| Crystal | Symmetry | Case | Functional | Remark | Result |
|---|---|---|---|---|---|
| Sc₄BiTe₃ | Pmmm, No. 47 | - | DFT-PBEsol | - | average DOS within approximately ±0.4 eV of the Fermi level 0.677 states/eV per atom |
| Hf₃Zr₃GaBi₂ | P6̄2m, No. 189 | - | DFT (LDA) | - | average DOS within approximately ±0.4 eV of the Fermi level 0.417 states/eV per atom |
| Zr₃Ir₂NiZnAl₂ | Cm, No. 8 | Ta(Zr) center (site 1 of 2), on 1 of 9 sublattice sites | r2SCAN+SOC | - | average DOS within approximately ±0.4 eV of the Fermi level 0.509 states/eV per atom |
| SrMg2Rh2 | I4/mmm | Al substituting for Mg, 1 in 10 | DFT-r2SCAN | - | average DOS within approximately ±0.4 eV of the Fermi level 0.384 states/eV per atom |
| MgCo₂B₂ | I4/mmm, No. 139 | - | DFT-r2SCAN | - | average DOS within approximately ±0.4 eV of the Fermi level 0.309 states/eV per atom |
| LaAuIn₅ | P4/mmm, No. 123 | - | DFT-HSE06 | - | average DOS within approximately ±0.4 eV of the Fermi level 0.373 states/eV per atom |
| HfCo2NiSi5 | P3m1 | - | DFT-HSE06 | - | average DOS within approximately ±0.4 eV of the Fermi level 0.273 states/eV per atom |
| WHg₂TlF₆ | Immm, No. 71 | Cl(F) center (site 1 of 2), on 1 of 18 sublattice sites | DFT-HSE06 | - | average DOS within approximately ±0.4 eV of the Fermi level 0.310 states/eV per atom |
| Y₆BiAs₂S₃ | P1̄, No. 2 | neutral V(S) center (site 2 of 2), calculated in a cell of 36 atoms | vdW-DF3-opt1 | - | average DOS within approximately ±0.4 eV of the Fermi level 0.369 states/eV per atom |
| OsRuAl₄ | Pmc2₁, No. 26 | - | PBEsol+SOC | - | average DOS within approximately ±0.4 eV of the Fermi level 0.384 states/eV per atom |
| Cu₂C₃S₃ | P1̄, No. 2 | - | DFT-HSE06 | - | average DOS within approximately ±0.4 eV of the Fermi level 0.130 states/eV per atom |
| V2ZnN | R-3m | neutral N vacancy, 28-atom cell | HSE12s | - | average DOS within approximately ±0.4 eV of the Fermi level 0.409 states/eV per atom |
| HfZr₂AlN | Cmcm, No. 63 | - | DFT (LDA) | - | average DOS within approximately ±0.4 eV of the Fermi level 0.600 states/eV per atom |
| PdNiGe | P31m, No. 157 | Sn(Ge) center (next to 6 Ni and 3 Pd), on 1 of 9 sublattice sites | DFT-HSE06 | - | average DOS within approximately ±0.4 eV of the Fermi level 0.212 states/eV per atom |
| WSi₅C₆ | Pmm2, No. 25 | - | DFT-PBEsol | - | average DOS within approximately ±0.4 eV of the Fermi level 0.217 states/eV per atom |
| La₂PtCu₃Al₄ | C222, No. 21 | Pb(Al) center (site 2 of 3), on 1 of 12 sublattice sites | DFT-r2SCAN | - | average DOS within approximately ±0.4 eV of the Fermi level 0.573 states/eV per atom |
| Y₂Sc₂In₂O | I4/mmm, No. 139 | W(Sc) center, dopant: W, 10% | DFT-PBEsol | doubtful: the average over energy may be far from the value at the Fermi level itself, and can even change the other way | average DOS within approximately ±0.4 eV of the Fermi level 0.599 states/eV per atom |
| HfCoNiSi₃ | R3m, No. 160 | Au(Ni) center, on 1 of 4 sublattice sites | OFR2 | - | average DOS within approximately ±0.4 eV of the Fermi level 0.396 states/eV per atom |
| YTiPd₆ | Pmm2, No. 25 | - | DFT (LDA) | - | average DOS within approximately ±0.4 eV of the Fermi level 0.521 states/eV per atom |
| Pt₂AgTe₃ | P3̄m1, No. 164 | neutral Ptᵢ center, calculated in a cell of 36 atoms | EV93 | doubtful: the average over energy may be far from the value at the Fermi level itself, and can even change the other way | average DOS within approximately ±0.4 eV of the Fermi level 0.284 states/eV per atom |
| Ti2VMo5N4 | Pmm2 | neutral Ti vacancy (site 2 of 2), 24-atom cell | OFR2 | - | average DOS within approximately ±0.4 eV of the Fermi level 0.603 states/eV per atom |
| USiSe | I4/mmm | Bi substituting for Se, 10% Bi | DFT-PBEsol | - | average DOS within approximately ±0.4 eV of the Fermi level 1.738 states/eV per atom; electron spin polarization in an energy window around EF 56.12 %; total spin moment per cell 14.62 Bohr magnetons; largest on-site spin moment 1.440 Bohr magnetons |
| Nb₃Ru₄In | R3̄m, No. 166 | Cu(Ru) center (next to 1 In, 7 Nb and 6 Ru), on 1 of 16 sublattice sites | DFT-r2SCAN | - | average DOS within approximately ±0.4 eV of the Fermi level 0.697 states/eV per atom |
| ZrIrAs | Imm2 | neutral Zr vacancy (16-fold site), 24-atom cell | DFT-PBEsol | - | average DOS within approximately ±0.4 eV of the Fermi level 0.528 states/eV per atom |